First-principles data

[r2SCAN+U] triclinic Tl2FeF6 (P-1): saturation magnetization = 0.34 T, spin polarisation at the Fermi level = 38 %
[r2SCAN+rVV10] Na3ScPu2Se6 (C2/m): saturation magnetization = 0.39 T